First-principles data

Compound & Symmetry & Theory & Result \\
\hline
Ba4AgF10 & R-3m & r2SCAN & silver electric field gradient (Vzz) 22.4 ×10²¹ V/m²; η of the EFG at Ag 0.00 \\
BeIn2Br4 & P21/m & r2SCAN+rVV10 & beryllium electric field gradient (Vzz) -0.024 ×10²¹ V/m²; η of the EFG at Be 0.64; absolute value of eQV_zz/h at the beryllium nucleus 0.030 MHz; maximum beryllium nuclear quadrupole resonance (NQR) frequency 0.016 MHz \\
C5H4Br2CuN & P21/c & r2SCAN+rVV10 & nitrogen electric field gradient (Vzz) -6.97 ×10²¹ V/m²; η of the EFG at N 0.24; absolute value of eQV_zz/h at the nitrogen nucleus 3.44 MHz; maximum nitrogen nuclear quadrupole resonance (NQR) frequency 2.79 MHz; copper electric field gradient (Vzz) -5.55 ×10²¹ V/m²; η of the EFG at Cu 0.42 \\
MgGaBr3 & Pnma & r2SCAN+rVV10 & magnesium electric field gradient (Vzz) 0.22 ×10²¹ V/m²; η of the EFG at Mg 0.76; absolute value of eQV_zz/h at the magnesium nucleus 1.07 MHz; maximum magnesium nuclear quadrupole resonance (NQR) frequency 0.295 MHz; gallium electric field gradient (Vzz) -2.60 ×10²¹ V/m²; η of the EFG at Ga 0.80 \\
Ba2MgSbO6 & R-3m & r2SCAN & antimony electric field gradient (Vzz) -1.05 ×10²¹ V/m²; η of the EFG at Sb 0.00; absolute value of eQV_zz/h at the antimony nucleus 13.8 MHz; maximum antimony nuclear quadrupole resonance (NQR) frequency 4.14 MHz \\
Ba2GdAlSe5 & P-1 & r2SCAN+rVV10 & gadolinium electric field gradient (Vzz) 4.85 ×10²¹ V/m²; η of the EFG at Gd 0.69; absolute value of eQV_zz/h at the gadolinium nucleus 149 MHz; maximum gadolinium nuclear quadrupole resonance (NQR) frequency 80.0 MHz; aluminum electric field gradient (Vzz) 1.28 ×10²¹ V/m²; η of the EFG at Al 0.97 \\
Fr2SnTeS2 & C2/m & r2SCAN+rVV10 & tin electric field gradient (Vzz) -14.4 ×10²¹ V/m²; η of the EFG at Sn 0.84; tellurium electric field gradient (Vzz) 65.3 ×10²¹ V/m²; η of the EFG at Te 0.01 \\
Ti3NbGa2 & P4/mmm & r2SCAN & niobium electric field gradient (Vzz) 4.58 ×10²¹ V/m²; η of the EFG at Nb 0.00; absolute value of eQV_zz/h at the niobium nucleus 35.5 MHz; maximum niobium nuclear quadrupole resonance (NQR) frequency 5.91 MHz; gallium electric field gradient (Vzz) -2.37 ×10²¹ V/m²; η of the EFG at Ga 0.00 \\
Y5As2O10Br & C2/m & r2SCAN & arsenic electric field gradient (Vzz) -25.0 ×10²¹ V/m²; η of the EFG at As 0.21; absolute value of eQV_zz/h at the arsenic nucleus 188 MHz; maximum arsenic nuclear quadrupole resonance (NQR) frequency 94.7 MHz; bromine electric field gradient (Vzz) 9.96 ×10²¹ V/m²; η of the EFG at Br 0.26 \\
Y2Ni6SiB & R-3m & r2SCAN & yttrium electric field gradient (Vzz) 1.00 ×10²¹ V/m²; η of the EFG at Y 0.00; nickel electric field gradient (Vzz) -2.04 ×10²¹ V/m²; η of the EFG at Ni 0.87; absolute value of eQV_zz/h at the nickel nucleus 7.99 MHz; maximum nickel nuclear quadrupole resonance (NQR) frequency 4.47 MHz \\
Cr4CP2 & P-62m & r2SCAN & carbon electric field gradient (Vzz) -1.01 ×10²¹ V/m²; η of the EFG at C 1 \\
Rb2CaPaS4 & P2/m & r2SCAN+rVV10 & calcium electric field gradient (Vzz) 1.26 ×10²¹ V/m²; η of the EFG at Ca 0.00; absolute value of eQV_zz/h at the calcium nucleus 1.25 MHz; maximum calcium nuclear quadrupole resonance (NQR) frequency 0.267 MHz \\
Ni3TiTe4 & P-43m & r2SCAN & nickel electric field gradient (Vzz) 0.14 ×10²¹ V/m²; η of the EFG at Ni 0.00; absolute value of eQV_zz/h at the nickel nucleus 0.564 MHz; maximum nickel nuclear quadrupole resonance (NQR) frequency 0.282 MHz; titanium electric field gradient (Vzz) 0.00 ×10²¹ V/m²; tellurium electric field gradient (Vzz) -24.9 ×10²¹ V/m² \\
YCuMgTe3 & P21/m & r2SCAN+rVV10 & magnesium electric field gradient (Vzz) -0.071 ×10²¹ V/m²; η of the EFG at Mg 0.71; absolute value of eQV_zz/h at the magnesium nucleus 0.344 MHz; maximum magnesium nuclear quadrupole resonance (NQR) frequency 0.095 MHz \\
FePa(PO4)2 & P-1 & r2SCAN+U & iron electric field gradient (Vzz) 21.3 ×10²¹ V/m²; η of the EFG at Fe 0.46; phosphorus electric field gradient (Vzz) -0.88 ×10²¹ V/m²; η of the EFG at P 0.19 \\
Na2Cd3Br8 & C2/m & r2SCAN+rVV10 & sodium electric field gradient (Vzz) 0.30 ×10²¹ V/m²; η of the EFG at Na 0.34; absolute value of eQV_zz/h at the sodium nucleus 0.767 MHz; maximum sodium nuclear quadrupole resonance (NQR) frequency 0.391 MHz \\
Sr2SnBi4 & I4/mmm & r2SCAN+rVV10 & bismuth electric field gradient (Vzz) -65.3 ×10²¹ V/m²; η of the EFG at Bi 0.83; absolute value of eQV_zz/h at the bismuth nucleus 666 MHz; maximum bismuth nuclear quadrupole resonance (NQR) frequency 105 MHz \\
W3P & I-42m & r2SCAN & phosphorus electric field gradient (Vzz) 2.27 ×10²¹ V/m²; η of the EFG at P 0.62 \\
Pd7BiP2 & I4/mmm & r2SCAN & bismuth electric field gradient (Vzz) 19.9 ×10²¹ V/m²; η of the EFG at Bi 0.00; absolute value of eQV_zz/h at the bismuth nucleus 203 MHz; maximum bismuth nuclear quadrupole resonance (NQR) frequency 33.8 MHz; phosphorus electric field gradient (Vzz) 0.78 ×10²¹ V/m²; η of the EFG at P 0.00 \\
ScZrAl4 & F-43m & r2SCAN & scandium electric field gradient (Vzz) 0.00 ×10²¹ V/m²; zirconium electric field gradient (Vzz) 0.00 ×10²¹ V/m²; aluminum electric field gradient (Vzz) 0.67 ×10²¹ V/m²; η of the EFG at Al 0.00; absolute value of eQV_zz/h at the aluminum nucleus 2.37 MHz; maximum aluminum nuclear quadrupole resonance (NQR) frequency 0.710 MHz \\
Ti3NbPd12 & P4/mmm & r2SCAN & niobium electric field gradient (Vzz) 1.17 ×10²¹ V/m²; η of the EFG at Nb 0.00; absolute value of eQV_zz/h at the niobium nucleus 9.02 MHz; maximum niobium nuclear quadrupole resonance (NQR) frequency 1.50 MHz \\
C7H6Cl2OS & P212121 & r2SCAN+rVV10 & oxygen electric field gradient (Vzz) 15.9 ×10²¹ V/m²; η of the EFG at O 0.30; absolute value of eQV_zz/h at the oxygen nucleus 9.82 MHz; maximum oxygen nuclear quadrupole resonance (NQR) frequency 2.89 MHz; sulfur electric field gradient (Vzz) -18.8 ×10²¹ V/m²; η of the EFG at S 0.20 \\
V12MoAl3 & Pmmm & r2SCAN & molybdenum electric field gradient (Vzz) 3.44 ×10²¹ V/m²; η of the EFG at Mo 0.86; absolute value of eQV_zz/h at the molybdenum nucleus 1.83 MHz; maximum molybdenum nuclear quadrupole resonance (NQR) frequency 0.495 MHz \\
Sr3Pd4In4 & I-43m & r2SCAN & strontium electric field gradient (Vzz) -10.9 ×10²¹ V/m²; η of the EFG at Sr 0.00; absolute value of eQV_zz/h at the strontium nucleus 80.3 MHz; maximum strontium nuclear quadrupole resonance (NQR) frequency 13.4 MHz; palladium electric field gradient (Vzz) -2.15 ×10²¹ V/m²; η of the EFG at Pd 0.00 \\